Computed values

formula & symmetry & system & functional & remark & result \\
\hline
SrCaPb6 & P4/mmm & - & r²SCAN & - & density 9.270 g/cm³; mean distance to the nearest neighbour 3.462 Å; mean distance from Sr to its 12 nearest neighbours 3.545 Å; mean distance from Ca to its 12 nearest neighbours 3.484 Å \\
orthorhombic ScTiN$_2$ & Pmmn & - & LDA & - & volume 9.9 Å³ per atom \\
monoclinic Bi$_4$InSbTe$_9$ & Cm & two-dimensional (2D) nanosheet, 2 layers & PBE+D3(BJ) & doubtful & electron affinity 4.73 eV \\
Hf2Ti2NbN5 & R3m & Sb substituting for Nb, 1 in 4 & GGA-PBEsol & - & density of states within about 0.4 eV of the Fermi level 0.377 states/eV per atom \\
trigonal HfSiC$_2$ & P3m1 & - & r2SCAN+rVV10 & - & theoretical widest gap near the Fermi level 1.384 eV; theoretical gap between filled and empty levels 1.384 eV \\
Al$_3$Ag & - & (111)-oriented film, about 9 Å thick & GGA-PBE & doubtful & density of states within about 0.2 eV of the Fermi level 0.360 states/eV per atom \\
NiAl2 & Immm & (001) surface, 4.0 Å film & GGA-PBE & - & density of states within about 0.2 eV of the Fermi level 0.772 states/eV per atom \\
CoAl & C2/m & (001) surface, 11.6 Å film & r²SCAN & - & net moment 0.50 μB per atom \\
monoclinic Zr$_2$HfPbSi$_2$O$_{12}$ & C2 & - & GGA-PBEsol & - & mean electron mass 2.74 electron masses \\
MoNi3 & Pmmn & (100) surface, 6.2 Å film & LDA & - & density of states within about 0.2 eV of the Fermi level 0.966 states/eV per atom \\
B2 IrAl & Pm-3m & Ge substituting for Al, 12.5% Ge & TPSS & doubtful & density of states within about 0.4 eV of the Fermi level 0.427 states/eV per atom \\
trigonal Hf$_2$TiC$_3$ & P$\bar{3}$m1 & Nb-for-Ti substitution (Nb$_{\mathrm{Ti}}$), 1 in 4 & r2SCAN+rVV10 & - & density of states within about 0.4 eV of the Fermi level 0.154 states/eV per atom \\